Compound; Space group; Method; net spin moment [μB per atom]
Rh5Ge3; Pbam; r2SCAN meta-GGA; 0.0
Li4CdZnIn4Se4S6; P21/m; r²SCAN+rVV10; 0.0